Computed values

* TiCu2Ag2S4 in I-42m, no. 121: PBEsol, with HSE06's band energies (remark: not converged) electron mobility from full matrix elements, along the best axis 52 cm²/(V s), momentum relaxation time of holes 36 fs, hole mobility along c, where the crystal is tetragonal, trigonal or hexagonal 77 cm²/(V s), hole mobility from full matrix elements, along the best axis 77 cm²/(V s), weighted hole mobility, the mobility times the density-of-states mass to the power 3/2 190 cm²/(V s), hole mobility in the basal plane, where the crystal is tetragonal, trigonal or hexagonal 38 cm²/(V s)